DFT results

Compound, Symmetry, Case, Theory, Remark, CQ(¹¹⁵In) [MHz], ηQ
bixbyite In2O3, Ia-3, "Ir atom occupying an In lattice site, charge +1, spin 1/2, on the In site with 6 O at a mean 2.18 Å, about Ci symmetry, nucleus: In with 6 O at 2.11 to 2.29 Å, 3.35 Å from the atom with the most spin, mean of 2 alike", HSE06, "the sign means little, as η is near 1", -152, 1